DFT results

Task: estimate the r2SCAN+rVV10 result for AgBaCl₈Sr₂ (space group P-1, triclinic).
Answer: energy above hull 61 meV/atom, cohesive energy 3.96 eV/atom and density 3.44 g/cm³

Q: What does HSE06 give for AuSbSr (space group I4₁md, tetragonal)?
A: The calculated band gap is 0.0 eV.